First-principles data

## B<sub>4</sub>N<sub>3</sub>P [Amm2]
HSE03 results
theoretical band gap: 1.2 eV